α-quartz SiO2, Os-for-Si substitution, net spin 2 μB at charge 0 and 3 μB at charge -1, in a metastable form at charge 0 by r2SCAN (remark: such barriers missed their lab check, and real ones can be far lower) -> ΔE_b for electron capture, q = 0 (classical, from potential energy curves along the configuration coordinate) 0.33 eV, nonradiative electron capture barrier in the Marcus approximation, charge state 0 before capture 0.36 eV, E_b (Marcus), hole capture, q = -1 1.08 eV
surface reaction between Zn(C2H5)2F* and MoO2F* giving MoO2(C2H5)F* and Zn(C2H5)F* on molybdenum (110) by harmonic transition-state theory on optB88-vdW//rev-vdW-DF2 (remark: the same calculation in rev-vdW-DF2 missed its lab check on barriers; the barrier may be far too high, as the path may not begin at the reactant's lowest pose; only an estimate, as no saddle converged) -> log10 of the reverse rate constant in s⁻¹ at 300 °C, per site at unit coverages 4.2
gas-phase dissociative ionization e⁻ + SeMe(SMe) → Se(SMe)⁺ + CH3 + 2 e⁻ by ωB97M-V//ωB97X-D3(BJ) (remark: not checked against measurements) -> minimum energy thermochemically required for the reaction at 0 K 10.80 eV
amorphous In-Ga-Zn oxide (In:Ga:Zn = 3:1:1), Ga atom (bonded to 4 O; to 5 O without the defect; 2.78 Å from the defect) at interstitial H (charge -1; as a hydroxyl; nearest metals Ga at 2.4 Å, Zn at 2.7 Å, Ga at 2.8 Å, Zn at 2.8 Å and Zn at 3.0 Å) by r2SCAN (remark: not checked against measurements; a learned potential made the glass; it may ionize in a larger cell; metals trap two of the electrons, and in HSE06 such forms are almost never as stable as charge +1; includes a lasting rearrangement of the glass; without the cell's charged background, about 0.2 eV higher per unit of positive charge; with the core hole its sign may differ) -> Ga 1s XPS binding energy shift (initial-state approximation) referenced to the mean of all Ga sites in the defect-free film 0.03 eV, initial-state ΔBE(Ga 1s) vs. the same atom without the defect 0.01 eV